Calculated properties

| Crystal | Space group | System | Theory | Electron work function [eV] |
|---|---|---|---|---|
| MnRu3 (001) surface | Pmmn, orthorhombic | thickness t = 9.2 Å | r²SCAN | 4.65 |